An O atom (neighbours Ga at 1.91 Å (which has 4 O), Zn at 1.94 Å (3 O), Zn at 2.02 Å (3 O), Zn at 2.21 Å (6 O); 3.03 Å from the defect) at an O vacancy (charge 0; the missing O was bonded to 1 In, 1 Ga and 2 Zn; nearest metals Ga at 1.5 Å, In at 1.9 Å, Zn at 2.2 Å, Zn at 2.5 Å and In at 3.5 Å) in a-InGaZnO$_{4}$ obtained at a quenching rate of 270 K ps⁻¹ (convolved with a 1 eV broadening function, energies calibrated on the observed peak of ZnO) was studied in LAK with a full core hole on r2SCAN geometries (remark: not checked against measurements; a learned potential made the glass), where its peak cross-section of the O K-edge absorption (1st of 3 peaks) equals 0.84 Mb, its peak cross-section of the O K-edge absorption (2nd of 3 peaks) equals 0.90 Mb and its peak cross-section of the O K-edge absorption (3rd of 3 peaks) equals 1.21 Mb.